Task: estimate the SevenNet-0 (machine-learned potential) result for Y3Sc2BN6 [Cm].
Answer: lowest optical phonon at the zone centre (negative if imaginary) -465.8 cm⁻¹

Task: estimate the rev-vdW-DF2 result for ScBN2 [Pmm2].
Answer: mean electron mass 0.53 electron masses

Task: estimate the DFT (PBE) result for zirconium orthosilicate (ZrSiO4) [Pmc21].
Answer: energy of formation -3.03 eV per atom
Experimentally, ZrSiO4 (phase not stated) has a formation enthalpy of -2033.4 kJ/mol (298 K).

Q: What does PET-MAD-S 1.6 (machine-learned potential) give for orthorhombic barium titanium oxide (+2.4% (001) biaxial strain)?
A: The energy relative to the unstrained cell is 14.46 meV/atom and the mean in-plane stress, positive in tension is 7.050 GPa.